Calculations on C_N (next to 2 Sc and 4 Y) in YScN₂ (space group C2/m, no. 12) (doped with 6.25% carbon) with DFT (PBEsol) (remark: doubtful) yield a net spin moment of the cell of 0.422 μB and a largest spin moment on one atom of 0.117 μB.
Calculations on an ultrathin sheet of Hf₂TeSeS₂ with DFT (PBE) yield an electron affinity of 4.95 eV.